Computed values

r²SCAN+D3(BJ)-ATM predicts that a (10$\bar{1}$0)-oriented surface of Sr$_2$Zn$_6$Ga$_3$ (P$\bar{6}$2m) (6.7 Å film) (remark: doubtful: it includes the strain energy of another functional's geometry) has a surface formation energy of 0.9 J/m².